When MoTe<sub>2</sub> [P-62c, No. 190] is calculated with vdW-DF-cx, the interlayer slip barrier per unit area is 0.53 meV Å⁻² and the interlayer slip barrier (harder-to-shear interface if there are two) is 0.53 meV Å⁻².